Calculated properties

When a (10-14) slab of HfNi<sub>6</sub>Si<sub>4</sub> (#166) is calculated with r²SCAN, the E<sub>vac</sub> − E<sub>F</sub> is 4.76 eV.
When VZnAl<sub>2</sub> (#139) is calculated with r²SCAN, the highest magnetic moment on any atom is 1.24 μB, the saturation magnetization is 0.00 T, the magnitude of the spin polarisation P at the Fermi energy is 0.00 % and the E(lowest non-FM order) − E(FM) is -6 meV per magnetic atom.
We ran r²SCAN on a (221) slab of Hf<sub>2</sub>TaSi<sub>2</sub> (#127) and found that its surface energy is 2.45 J/m2.
We ran r²SCAN+rVV10 on In2Te (P-3m1) and found that its B<sub>0</sub> is 32 GPa.
When Heusler Ni<sub>2</sub>VAl is calculated with PBEsol, the B<sub>0</sub> is 201 GPa.
When a chlorine interstitial defect (Cl<sub>i</sub>) in Cu<sub>2</sub>ZrSn (#194) is calculated with r²SCAN, the change in cell volume induced by one extra chlorine atom is 28.0 Å^3 and the M<sub>tot</sub>(host cell + one Cl atom) − M<sub>tot</sub>(host cell) is 0.00 μB.
When KCaBr<sub>3</sub> (#62) is calculated with r²SCAN+rVV10, the ΔH<sub>f</sub> is -2.20 eV atom⁻¹.
When Cd<sub>3</sub>Nb(H<sub>2</sub>PO<sub>3</sub>)<sub>8</sub>·4H<sub>2</sub>O (#1) is calculated with r²SCAN+rVV10, the mass density is 2.96 g/cm^3, the E<sub>compound</sub> − E<sub>competing</sub> phases is 52 meV atom⁻¹ and the atomisation energy per atom is 4.19 eV atom⁻¹.
When CuInGeSe<sub>4</sub> (#82) is calculated with r²SCAN, the shear modulus G is 23 GPa and the modulus of elasticity in tension is 57 GPa.
We ran r²SCAN+U on K<sub>2</sub>NiO<sub>2</sub> (#139) and found that its shear modulus G is 16 GPa and its modulus of elasticity in tension is 42 GPa.
We ran r²SCAN on Hf<sub>2</sub>V<sub>2</sub>C<sub>3</sub> (#12) and found that its mass density is 9.73 g/cm^3, its E<sub>compound</sub> − E<sub>competing</sub> phases is 25 meV atom⁻¹, its atomisation energy per atom is 7.26 eV atom⁻¹ and its DOS at E<sub>F</sub> is 0.37 per eV per atom.
When ordered BaSe<sub>0.5</sub>S<sub>0.5</sub> (#166) is calculated with r²SCAN+rVV10, the mass density is 4.67 g/cm^3, the E<sub>compound</sub> − E<sub>competing</sub> phases is 4 meV atom⁻¹ and the atomisation energy per atom is 4.98 eV atom⁻¹.
We ran r²SCAN on Zr<sub>6</sub>Sb<sub>2</sub>N (#12) and found that its B<sub>0</sub> is 129 GPa.
We ran r²SCAN+rVV10 on Ca<sub>3</sub>PbSe<sub>4</sub> (#166) and found that its B<sub>0</sub> is 54 GPa.
We ran the study of a defect (r²SCAN, against HSE06's band edges) on a carbon interstitial defect (C<sub>i</sub>) in Sr<sub>4</sub>HfO<sub>6</sub> (#167) and found that its defect formation energy E<sub>f</sub> (E<sub>F</sub> at midgap, most favorable chemical potentials) is 3.62 eV and its energy to form the interstitial from its elemental reservoir at a mid-gap Fermi level is 3.62 eV.
We ran HSEsol on CsHgSbSe<sub>3</sub> (#36) (without spin polarization) and found that its calculated band-gap energy is 1.55 eV. Measurements on CsHgSbSe3 (orthorhombic) find a band gap of 1.65 eV.